Simulation summary

Q: What does r2SCAN+rVV10 give for KSr3Cu3Si5 (space group P3m1)?
A: The formation energy is -0.24 eV per atom.

Task: estimate the r2SCAN+rVV10 result for NaCu2SbSe4 (space group I-42m).
Answer: formation energy -0.39 eV per atom

Task: estimate the r2SCAN meta-GGA result for V3Pd25In4 (space group Fm-3m).
Answer: volume 15.3 Å³ per atom

Task: estimate the HSE06 hybrid DFT result for Cs2Cu2ThS4 (space group Pnnm).
Answer: formation energy -1.36 eV per atom

Task: estimate the r2SCAN meta-GGA result for the (112) face of NiPtGe (space group P4/nmm) (NSP calculation).
Answer: work function 4.94 eV

Q: What does r2SCAN meta-GGA give for the (001) face of ordered Ba0.5Ca0.5Be2N2 (space group P4/nbm)?
A: The surface energy is 0.88 J/m².

Q: What does r2SCAN meta-GGA give for Y2NF (space group R-3m)?
A: The net magnetic moment is 0.00 μB per atom.

Q: What does HSE06 hybrid DFT give for ZnSi2O5 (space group P2/c)?
A: The theoretical band gap is 6.20 eV.

Task: estimate the r2SCAN meta-GGA result for the (001) surface of Ta4PtZn2 (space group I4/mmm).
Answer: surface energy 2.15 J/m²

Q: What does HSE06 with spin-orbit coupling where it matters, averaged at 300 K, over all directions give for Cu3Al3Si5P8Se4 (space group I-4) (carriers: holes)?
A: The mean hole mass in HSE06 is 0.87 mₑ.

Task: estimate the optB86b-vdW result for WMo2Te6 (space group Cmcm).
Answer: volume 25.4 Å³ per atom

Q: What does r2SCAN meta-GGA give for ordered Mg0.2Zn0.8MoAl2 (space group I4/m)?
A: The net magnetic moment is 0.00 μB per atom.